First-principles data

When a Cu₃Er₃Sb₄(321) slab (I4̄3d, #220) is calculated with r²SCAN (remark: may be polar), the surface energy is 1.15 J/m2. We ran r²SCAN on interstitial Cu in InAlO2 (R-3m) and found that its volume that one added Cu atom takes up is 20.3 Å³ and its change of the cell's net moment with one Cu atom added is 0.00 μB. We ran r2SCAN (on a learned potential's structures, which DFT didn't relax again where its forces were small, with any size correction from that potential's own relaxations) on Sc₂Ba₃O₆ (I4/mmm, #139) and found that its migration barrier for interstitial Cu along the easiest path is 0.228 eV. We ran r²SCAN on Lu₂Ba₃O₇ (I4/mmm, #139) and found that its energy of formation is -3.00 eV/atom. When rock-salt ZrB (Fm3̄m, #225) is calculated with r²SCAN, the energy of formation is -0.44 eV/atom. We ran r²SCAN on Gd2PdAl6Si4 (R-3m) (remark: the magnetic order is undecided) and found that its net moment is 1.10 μB/atom. When interstitial Ar in Sn₂Mn₃Ge (P6/mmm, #191) is calculated with r²SCAN, the binding energy of one added Ar atom is -3.83 eV, the volume that one added Ar atom takes up is 19.3 Å³ and the change of the cell's net moment with one Ar atom added is 2.39 μB. We ran vdW-DF-cx on the (001) surface of TaNbSe (P4/nmm) and found that its work function is 4.04 eV.